With transition-state theory on rev-vdW-DF2//r2SCAN+rVV10, we obtain for the reaction O-H* + HfCpCl3 → O-HfCl3* + CpH (HfCpCl3 = trichloro(cyclopentadienyl)hafnium) on methylated a-SiO2 (SiOCH model) with 2.8 Si-CH3 and 1.4 OH per nm² (1.45 nm² supercell, gas pressure 10 Pa) (remark: this method missed its lab check on sticking probabilities; one patch of a glass that a learned potential made; the slab may have a lower form; with estimated vibrations) a log10 of the site-normalised net rate (s⁻¹) at 150 °C, parallel reactions not considered of -6.8, a log10 of the site-normalised net rate (s⁻¹) at 250 °C, parallel reactions not considered of -5.9, a log10 of the site-normalised net rate (s⁻¹) at 350 °C, parallel reactions not considered of -5.3 and a log10 of the site-normalised net rate (s⁻¹) at 450 °C, parallel reactions not considered of -4.8.